Computed values

Calculations on a substitutional lead impurity at the antimony site (Pb_Sb) (site 2 of 4) in a sheet of ordered Sb2Se1.5Te1.5 (1/8 substitution) with HSE (remark: doubtful) yield an E_vac − EF of 5.46 eV.

With GGA-PBEsol, we obtain for Nb2TaC2(11-20) (space group R-3m) (6.3 Å slab) an E_vac − EF of 3.60 eV.